r2SCAN+D3(BJ) predicts that a two-dimensional structure of AlSCl in P3m1, No. 156 (3-layer slab) (remark: doubtful) has an electron affinity of 7.12 eV.
r²SCAN predicts that the (10-11) surface of CaMg3 in P63/mmc (11.8 Å film) has a surface energy of 0.71 J/m2.
r2SCAN+SOC gives a zinc-for-aluminum substitution ($\mathrm{Zn_{Al}}$) (site 1 of 3) in Mg$_{5}$Al$_{9}$ in R-3m, No. 166 (substituted fraction x = 1/36) (remark: doubtful: it includes the strain energy of another functional's geometry) a substitution energy of -0.19 eV.
HSE gives CdZn$_{2}$Se$_{3}$ in Cc, No. 9 a volume of 24.9 Å³/atom.
HSE gives ZrTiSi2O8 in I-4 a computed band gap of 4.10 eV.
GGA-PBEsol predicts that Ca$_{4}$PtAu (001) in C2/c, No. 15 (10.9 Å thick film) has a density of states within about 0.2 eV of the Fermi level of 0.648 states/eV per atom.
PET-OMat-S (machine-learned potential) predicts that PtCu (001) in I4$_{1}$/amd, No. 141 (20.9 Å thick film) has a surface energy of 1.76 J/m2.
HSE predicts that ordered Rb$_{2}$In$_{0.5}$Ga$_{2.5}$ in Imm2, No. 44 has a volume of 31.5 Å³/atom.